DFT results

formula & space group & case & theory & remark & substitution energy [eV] \\
\hline
Cu3Pd2Ba & P6/mmm, #191 & Ag dopant on a Pd site (Ag_Pd), 1 in every 12 substituted & r2SCAN+SOC & doubtful: it includes the strain energy of another functional's geometry & 0.58 \\
L10 IrV & P4/mmm, #123 & Zn dopant on an Ir site (Zn_Ir), 1 in every 16 substituted & r2SCAN+rVV10 & - & 0.71 \\
Au5PdCa6 & C2/m, #12 & Sr dopant on a Ca site (Sr_Ca) (next to 6 Au and 2 Pd), 1 in every 18 substituted & r²SCAN & - & 0.22 \\
Sn4MgSe5 & C2/m, #12 & I dopant on a Se site (I_Se) (site 2 of 3), 1 in every 15 substituted & GGA-PBEsol & - & 0.55 \\
Sr2MgAu4Ge3 & P-4m2 & Ag substituting for Au (site 1 of 3), 1 in 16 & GGA-PBEsol & - & 0.33 \\
CdI2-type titanium(IV) telluride & - & Bi dopant on a Te site (Bi_Te), 1 in every 18 substituted & HSE06+D3(BJ) & doubtful: it includes the strain energy of another functional's geometry & 1.25 \\
Ti3TaMo8 & Immm & Cr substituting for Mo (next to 9 Mo, 2 Ta and 3 Ti), 1 in 24 & PET-OMat-S (machine-learned potential) & - & 0.42 \\
GaPt7Ca2Si3 & I-4m2, #119 & As dopant on a Si site (As_Si) (5-fold site), 1 in every 6 substituted & GGA-PBEsol & - & 0.95 \\
Sn3GeSi6 & Cm, #8 & P dopant on a Si site (P_Si) (site 3 of 6), 1 in every 18 substituted & r²SCAN & - & 0.45 \\
RuAl2 & I4/mmm & Zr substituting for Ru, 1 in 9 & GGA-PBEsol & doubtful & 3.13 \\
Hf3ZrN2 & P-3m1 & O substituting for N (next to 6 Hf), 1 in 12 & SevenNet-0 (machine-learned potential) & - & -0.77 \\
InPd9Nb2 & P4/mmm, #123 & Cd dopant on a Pd site (Cd_Pd) (site 4 of 4), 1 in every 18 substituted & OFR2 & doubtful: it includes the strain energy of another functional's geometry & 1.27 \\
Al4Ga3ZnLa2 & P-4m2, #115 & Si dopant on a Ga site (Si_Ga) (5-fold site), 1 in every 12 substituted & r2SCAN+SOC & doubtful: it includes the strain energy of another functional's geometry & 0.48 \\
theta-TaN & P-6m2 & Rh substituting for Ta, 1 in 18 & GGA-PBEsol & - & 3.73 \\
metallic rhodium (Rh) & Fm-3m, #225 & Mg at a substitutional site (Mg_Rh), 1 in every 27 substituted & BEEF-vdW & - & -0.72 \\
tetragonal yttrium dicarbide & - & B dopant on a C site (B_C), 1 in every 16 substituted & optB88-vdW & doubtful: it includes the strain energy of another functional's geometry & 0.49 \\
double perovskite Sr2AlTaO6 & Fm-3m & Bi substituting for Al, 1 in 4 & HSE & doubtful: it includes the strain energy of another functional's geometry & 8.70 \\
Sn3Ti5 & P63/mcm, #193 & Ta dopant on a Ti site (Ta_Ti) (15-fold site), 1 in every 20 substituted & PET-OMat-S (machine-learned potential) & - & 0.73 \\
MoW3S3Te5 & P1, #1 & Sb dopant on a S site (Sb_S) (site 3 of 3), 1 in every 6 substituted & rev-vdW-DF2 & doubtful: it includes the strain energy of another functional's geometry & 2.27 \\
Ge5Si9C2 & Pm, #6 & Al dopant on a Si site (Al_Si) (site 4 of 9), 1 in every 18 substituted & HSE & doubtful: it includes the strain energy of another functional's geometry & 0.85 \\
Cu2CdSnS2Se2 & Fmm2 & Pb substituting for Sn, 1 in 4 & LDA & doubtful: it includes the strain energy of another functional's geometry & 0.61 \\
anorpiment (diarsenic trisulfide) & - & Br dopant on a S site (Br_S) (site 5 of 6), 1 in every 24 substituted & r2SCAN+D3(BJ)-ATM & doubtful: it includes the strain energy of another functional's geometry & 0.44 \\
AlCo4La & P-6m2, #187 & Ge dopant on an Al site (Ge_Al), 1 in every 6 substituted & r2SCAN+rVV10 & - & -0.25 \\
SnAg2Ba5 & Fmmm, #69 & Pb dopant on an Ag site (Pb_Ag), 1 in every 8 substituted & r2SCAN+SOC & doubtful: it includes the strain energy of another functional's geometry & -1.38 \\